When a Se–F defect pair (Se$_{\mathrm{Si}}$–F$_{\mathrm{i}}$) in Si (charge 0, spin 1/2, about Cs symmetry, nucleus: Se with 3 Si at 2.41 to 2.42 Å and 1 F at 2.50 Å, part of the defect, 2.42 Å from the atom with the most spin) is calculated with hybrid DFT (HSE06) (remark: probably depends on the cell's size; sensitive to the k-mesh; the isotropic part lacks core polarization; in a test radical the isotropic part was over 25% off the all-electron value), the ⁷⁷Se isotropic hyperfine constant a$_{iso}$ is 546 MHz and the anisotropic ⁷⁷Se hyperfine coupling constant b (A∥ = a + 2b) is 22.3 MHz.